Computed values

- Hf3Ge2 (space group P4/mbm), Re_Ge, 1 in 12: rev-vdW-DF2 electronic density of states near the Fermi level (within about 0.4 eV) 0.636 states/eV per atom